Computed values

Within DFT-PBEsol, hexagonal ZrP is found to have a density of states within about 0.4 eV of the Fermi level of 0.293 states/eV per atom.

Within DFT-r2SCAN, a neutral gold monovacancy (V_Au) in AgAuBaGe2 [I-4m2, #119] (25 atoms per supercell) is found to have a density of states within about 0.4 eV of the Fermi level of 0.375 states/eV per atom.

A neutral Ag vacancy in PtAu4Ag [Cmmm] (36-atom cell) was studied in DFT-r2SCAN, where its density of states within about 0.4 eV of the Fermi level equals 0.300 states/eV per atom.

Molybdenum substituting for niobium (Mo_Nb) (3-fold site) in WNb2HfC3 [R3m, #160] (1/14 substitution) was studied in r²SCAN+SOC, where its density of states within about 0.4 eV of the Fermi level equals 0.309 states/eV per atom.

Nickel substituting for vanadium (Ni_V) in A15 V3Si (1/24 substitution) was studied in OFR2, where its density of states within about 0.4 eV of the Fermi level equals 1.056 states/eV per atom.

Within DFT-PBEsol, Pd3CuIr4 [C222, #21] is found to have a density of states within about 0.4 eV of the Fermi level of 1.013 states/eV per atom, a shear modulus (Hill average) of 125.5 GPa, a Young's modulus (Hill average) of 329.2 GPa, a highest zone-centre vibration of the computed cell of 251.6 cm⁻¹, an energy of mixing from IrCu and IrPd in the I41/amd structure of -12.01 meV/atom and a Poisson's ratio (Hill average) of 0.312.

Ra2YMoO6 [Fm-3m] was studied in DFT-HSE06, where its density of states within about 0.4 eV of the Fermi level equals 0.357 states/eV per atom.

A neutral nitrogen-on-carbon antisite defect (N_C) (next to 6 Mo) in Mo3CrC2N2 [P3m1, #156] (32 atoms per supercell) was studied in DFT-r2SCAN, where its density of states within about 0.4 eV of the Fermi level equals 0.376 states/eV per atom.

Within HISS, Al5Ni2Ti [P2/m, #10] is found to have a density of states within about 0.4 eV of the Fermi level of 0.371 states/eV per atom.

Within r²SCAN+D3(BJ)-ATM+SOC, Ag3Au2Mg4 [P-3m1, #164] is found to have a density of states within about 0.4 eV of the Fermi level of 0.262 states/eV per atom.

Silver substituting for platinum (Ag_Pt) (next to 12 Pt) in Pt4Mo [I4/mmm, #139] (doped with 12.5% silver) was studied in revTPSS, where its density of states within about 0.4 eV of the Fermi level equals 0.841 states/eV per atom.

Within DFT-HSE06, Ti2C [R-3m] is found to have a density of states within about 0.4 eV of the Fermi level of 0.488 states/eV per atom.